HSE06 run on BaZnAg₃ (#107) finished: calculated band gap = 0.00 eV
HSE06 run on ordered Cd₀.₆Hg₀.₄Se₀.₂Te₀.₈ (#160) finished: calculated band gap = 0.62 eV
PBEsol run on Y3ScAu4 (P4/mmm) finished: calculated band gap = 0.00 eV
DSH run on MgLu₂SiO₆ (#87) finished: calculated band gap = 7.04 eV